Simulation summary

Compound  Symmetry  Theory  Remark  Result
monoclinic La$_{8}$NiSn$_{2}$  C2/m, No. 12  r2SCAN  -  elastic constant C$_{44}$ 15.3 GPa; elastic constant C$_{55}$ 18.1 GPa; elastic constant C$_{66}$ 18.9 GPa; elastic constant C$_{15}$ -4.7 GPa; elastic constant C$_{25}$ 0.6 GPa; elastic constant C$_{35}$ -6.7 GPa
hexagonal TaPtGa  P6$_{3}$/mmc, No. 194  r2SCAN  -  bare conduction-electron plasma energy E$_{p}$ 5.46 eV; lowest bare plasma energy over all polarisations 3.96 eV; position of the lowest plasmon resonance 18.24 eV; −ε$_{1}$/ε$_{2}$ at 633 nm 0.07; solar absorptance of an opaque sample 41 %; VLT (10 nm film) 27 %
tetragonal CaCo$_{4}$In$_{6}$  I$\bar{4}$2m, No. 121  r2SCAN  -  mean atomic volume 19.8 Å^3/atom
Mg3Zr2In3  Pmmm  r2SCAN  -  reflectance (λ = 450 nm) 49 %; reflectance (λ = 550 nm) 53 %; reflectance (λ = 633 nm) 52 %; reflectance (λ = 650 nm) 52 %
rhombohedral CaGe(SO$_{4}$)$_{3}$  R3c, No. 161  r2SCAN  -  shortest S–O bond length 1.43 Å; shortest Ge–O bond length 1.89 Å; shortest Ca–O bond length 2.27 Å
orthorhombic CaThB$_{8}$  Cmmm, No. 65  r2SCAN  -  reflectance (λ = 450 nm) 28 %; reflectance (λ = 550 nm) 35 %; reflectance (λ = 633 nm) 34 %; reflectance (λ = 650 nm) 35 %
rhombohedral Sc$_{2}$Cr$_{2}$Co$_{15}$  R$\bar{3}$m, No. 166  r2SCAN  -  density of states at the Fermi level 0.88 per eV per atom
monoclinic CsRb$_{2}$Tl$_{3}$Br$_{6}$  C2/m, No. 12  r²SCAN+rVV10 shifted to the HSE06 gap  -  RI at 589 nm (37° from the c axis) 1.91; n (E ∥ b, λ = 589 nm) 1.92; real part of the refractive index at 589 nm with the electric field 50° off the a axis 1.92
monoclinic Ba$_{6}$BiSe$_{2}$Br$_{3}$  C2/m, No. 12  r²SCAN+rVV10  -  Bader volume averaged over Ba sites 30.6 Å^3; Bader volume averaged over Bi sites 57.3 Å^3; Bader volume averaged over Se sites 43.0 Å^3; Bader volume averaged over Br sites 41.5 Å^3
tetragonal Ag$_{4}$Au$_{5}$Bi  P4/mmm, No. 123  r2SCAN  -  ΔE$_{f}$ -0.01 eV per atom
orthorhombic Cs$_{2}$KAlAs$_{2}$  Ibam, No. 72  r²SCAN+rVV10 shifted to the HSE06 gap  -  real part of the refractive index for E ∥ a at 589 nm 3.10; n (E ∥ b, λ = 589 nm) 2.99; index of refraction along c at a wavelength of 589 nm 3.07
trigonal AcMnIO$_{6}$  P312, No. 149  r2SCAN  -  ΔE$_{f}$ -1.77 eV per atom
tetragonal manganomanganic oxide (Mn$_{3}$O$_{4}$)  I4$_{1}$/a, No. 88  r²SCAN+U  -  elastic constant C$_{16}$ 2.8 GPa
orthorhombic barium tritelluride (BaTe$_{3}$)  Pmma, No. 51  r²SCAN+rVV10  -  nearest-neighbour Te–Te distance 3.00 Å; shortest Ba–Te bond length 3.55 Å
tetragonal CaPt$_{4}$In$_{6}$  I$\bar{4}$2m, No. 121  r2SCAN  -  B$_{0}$ 105 GPa
tetragonal Cr$_{2}$Pd$_{9}$Zn  P4/mmm, No. 123  r2SCAN  -  maximum integrated spin magnetization within an atomic sphere 3.39 μ_B
K7O2I3  Cmmm  r²SCAN+rVV10  -  VB1–VB2 splitting 0.02 eV
trigonal Zr$_{4}$Ga$_{2}$CN  P$\bar{3}$m1, No. 164  r2SCAN  -  V$_{zz}$(N) -0.36 ×10²¹ V/m²; EFG asymmetry (N) 0.00; N NQCC (absolute value) 0.177 MHz; highest zero-field quadrupole resonance frequency of the N nuclei 0.133 MHz
triclinic KNa$_{2}$FeH$_{6}$  P$\bar{1}$, No. 2  r2SCAN  -  hole effective mass m$_{h}$* at 2° from [010] 20 m₀
trigonal LiTlMoBr$_{6}$  P$\bar{3}$, No. 147  r²SCAN+U+rVV10  -  ΔE to next VB (same spin) 0.16 eV
tetragonal Sc$_{4}$Pd$_{5}$Al  P4/mmm, No. 123  r2SCAN  -  interband ε$_{2}$ at 3 eV 5.2; interband ε$_{2}$ at 5 eV 13
K3VO3Se  P21/m  r2SCAN  -  shortest V–O bond length 1.68 Å; shortest V–Se bond length 2.38 Å; shortest K–O bond length 2.67 Å
CrMnFeAs  F-43m  r2SCAN  -  average QTAIM charge of Cr 0.55 e; average QTAIM charge of Mn 0.34 e; average QTAIM charge of Fe -0.03 e; average QTAIM charge of As -0.87 e
Zr4Rh3Ge  Pm  r2SCAN  metallic, and in good metals electrons carry most of the heat  K/μ 3.59; longitudinal wave speed c$_{L}$ 5.02 km/s; shear wave velocity 2.26 km/s; average sound speed v$_{avg}$ 2.55 km/s; Debye temperature 287 K; κ$_{min}$ 0.76 W/mK